First-principles data

Th<sub>2</sub>HfC<sub>2</sub>Se<sub>2</sub> (I4<sub>1</sub>/acd) was studied in DFT (r2SCAN), where its net magnetization equals 0.00 Bohr magnetons per atom. YWB<sub>4</sub> (Pbam) was studied in HSEsol, where its net magnetization equals 0.00 Bohr magnetons per atom.